Calculated properties

CdZnO2 in P4mm / optB86b-vdW (remark: doubtful) / mean density of states in a window of roughly ±0.4 eV centred on E_F: 0.134 states/eV per atom
PdNiAuZn in No. 93 / DFT-PBE / mean density of states in a window of roughly ±0.4 eV centred on E_F: 0.671 states/eV per atom
Ta2WRu9 in P4/mmm, -1% biaxial strain in the (001) plane / DFT-PBEsol / mean density of states in a window of roughly ±0.4 eV centred on E_F: 0.997 states/eV per atom / strain energy per atom: 4.420 meV per atom / mean in-plane stress σ_∥ (positive = tensile): -5.129 GPa
NiCuAl2 in Cmmm / DFT-PBE / mean density of states in a window of roughly ±0.4 eV centred on E_F: 0.320 states/eV per atom
Li₂TaNbAs₂Cl₂ in No. 187 / optB88-vdW / mean density of states in a window of roughly ±0.4 eV centred on E_F: 0.639 states/eV per atom
VCoNiSi3 in R3m, +3.6% uniaxial strain along [0001], other dimensions held / BLYP / mean density of states in a window of roughly ±0.4 eV centred on E_F: 0.579 states/eV per atom
Ta₅MoC₆ in No. 12 / DFT (r2SCAN) / mean density of states in a window of roughly ±0.4 eV centred on E_F: 0.333 states/eV per atom
CsMn2P2 in I4/mmm, no spin / DFT-PBEsol / mean density of states in a window of roughly ±0.4 eV centred on E_F: 1.367 states/eV per atom / ΔE vs. FM start: 218.6 meV per Mn atom
CeC₃O₆H₃ in No. 160, +2% (0001) biaxial strain / DFT-PBEsol (remark: doubtful) / mean density of states in a window of roughly ±0.4 eV centred on E_F: 0.501 states/eV per atom
TiNb₂N₃ in No. 123, [110], [001] shear strain component = +3.38% / DFT (r2SCAN) / mean density of states in a window of roughly ±0.4 eV centred on E_F: 0.483 states/eV per atom / strain energy per atom: 3.546 meV per atom / shear stress σ_s: 3.180 GPa
Co₃NiSi₈ in No. 12, -0.5% uniaxial strain parallel to [010] / DFT (LDA) / mean density of states in a window of roughly ±0.4 eV centred on E_F: 0.282 states/eV per atom
ordered W₀.₂₅Mo₀.₇₅Te₂ in No. 6, pressure: 8 GPa / PBE+D3(BJ) / mean density of states in a window of roughly ±0.4 eV centred on E_F: 0.340 states/eV per atom
ZrTi₆PtSi₈ in No. 6 / DFT (LDA) / mean density of states in a window of roughly ±0.4 eV centred on E_F: 0.532 states/eV per atom
HfNbSi₂C₄ in No. 156, -1.5% uniaxial strain parallel to [0001] / DFT (LDA) / mean density of states in a window of roughly ±0.4 eV centred on E_F: 0.265 states/eV per atom
SrHfMo2P6 in Pma2, +1.5% biaxial strain in the (001) plane / DFT-PBEsol / mean density of states in a window of roughly ±0.4 eV centred on E_F: 0.431 states/eV per atom / strain energy per atom: 5.508 meV per atom / mean in-plane stress σ_∥ (positive = tensile): 3.356 GPa
MnFe₂Ni₉ in No. 65 / DFT-PBEsol / mean density of states in a window of roughly ±0.4 eV centred on E_F: 0.828 states/eV per atom / spin polarization P close to the Fermi level: -34.15 % / highest spin moment of any atom: 3.227 μ_B
InMn₂AlSn₂ in No. 99, collinear AFM, moments changing sign from one (100) plane to the next / DFT (LDA) / mean density of states in a window of roughly ±0.4 eV centred on E_F: 0.606 states/eV per atom / highest spin moment of any atom: 3.141 μ_B / ΔE vs. FM start: 28.32 meV per Mn atom
Hf₂Ti₅N₇ in No. 71, -3.6% biaxial strain parallel to (001), zero out-of-plane strain / DFT-PBE / mean density of states in a window of roughly ±0.4 eV centred on E_F: 0.350 states/eV per atom
SiGeC₄As₈ in No. 215 / DFT-PBE / mean density of states in a window of roughly ±0.4 eV centred on E_F: 0.815 states/eV per atom
TaW₂ReSe₈ in No. 25, -1.6% uniaxial strain parallel to [001] / DFT-PBE / mean density of states in a window of roughly ±0.4 eV centred on E_F: 0.368 states/eV per atom
rhombohedral antimony / DFT (r2SCAN) (remark: doubtful) / mean density of states in a window of roughly ±0.4 eV centred on E_F: 0.132 states/eV per atom
TaMo₃S₆Se₂ in No. 44 / r2SCAN+D3(BJ) (remark: doubtful) / mean density of states in a window of roughly ±0.4 eV centred on E_F: 0.225 states/eV per atom
TaWSe₂Te₂ in No. 156 / DFT-PBE (remark: doubtful) / mean density of states in a window of roughly ±0.4 eV centred on E_F: 0.465 states/eV per atom
GaSbBN₃ in No. 156 / LAK (remark: doubtful) / mean density of states in a window of roughly ±0.4 eV centred on E_F: 0.224 states/eV per atom
Mo2ZrN3 in P-3m1, +2% biaxial strain in the (0001) plane / DFT-PBEsol / mean density of states in a window of roughly ±0.4 eV centred on E_F: 0.578 states/eV per atom
ScYN₂ in No. 156, same cell size and shape as ScInN₂ / DFT-PBE / mean density of states in a window of roughly ±0.4 eV centred on E_F: 0.039 states/eV per atom
Cu₂PBr in No. 187 / DFT (LDA) / mean density of states in a window of roughly ±0.4 eV centred on E_F: 0.355 states/eV per atom
ScMn2AlC in P4/mmm, no spin / DFT-PBEsol / mean density of states in a window of roughly ±0.4 eV centred on E_F: 1.017 states/eV per atom / ΔE vs. FM start: 87.72 meV per Mn atom
Zr₇C₃N₄ in No. 12, +1.6% biaxial strain parallel to (001), zero out-of-plane strain / DFT-PBE / mean density of states in a window of roughly ±0.4 eV centred on E_F: 0.278 states/eV per atom / strain energy per atom: 10.93 meV per atom / mean in-plane stress σ_∥ (positive = tensile): 8.621 GPa
KCo2In9 in P6/mmm, +3% biaxial strain in the (10-10) plane / DFT-PBEsol / mean density of states in a window of roughly ±0.4 eV centred on E_F: 0.376 states/eV per atom / strain energy per atom: 11.10 meV per atom / mean in-plane stress σ_∥ (positive = tensile): 2.684 GPa
Al₇N₄P₃ in No. 160 / DFT-PBE / mean density of states in a window of roughly ±0.4 eV centred on E_F: 0.106 states/eV per atom
PbSi₅Ge₆ in No. 156, +1.5% uniaxial strain parallel to [0001] / DFT-PBE / mean density of states in a window of roughly ±0.4 eV centred on E_F: 0.153 states/eV per atom / strain energy per atom: 2.013 meV per atom / uniaxial stress (tension positive): 1.602 GPa